At the transition-state theory on r²SCAN+rVV10 level, the reaction O-GaMe2* + AcOH → O-GaMe(OAc)* + CH4 (co-reactant's ligand exchange; following O-H* + GaMe3 → O-GaMe2* + CH4; the grafted Ga is bonded to one O and one OH of the surface) on α-cristobalite SiO2(101) surface with 4.9 single silanol groups/nm² (1.63 nm² cell) (remark: this method missed its lab check on barriers) shows a log10 of the rate constant of crossing the barrier in s⁻¹ (from the adsorbed state, 400 °C) of 7.9.